Computed values

AgAuAl2O4 (P-6m2), +1% uniaxial strain along [0001] by r2SCAN => mean transverse strain -0.192 %
ScRhAu2 (P4/mmm), +1.5% uniaxial strain along [110] by r2SCAN => mean transverse strain -0.587 %